Calculated properties

freestanding HfO2 membrane with (001) faces and 2 cation layers, derived from the polar oIII polymorph (Pca2_1), 2 H2O added per 26 Å² cell on each of the two surfaces, polar c axis, (+) and (−) faces those of the as-cut slab by r2SCAN+rVV10 (remark: not checked against measurements; the film left that phase as it relaxed, and what it became depends on the search) -> ⟨q_Bader⟩ of cations in cation layer 1 (numbered from the surface that P points to) 2.68 e, ⟨q_Bader⟩ of cations in cation layer 2 (numbered from the surface that P points to) 2.68 e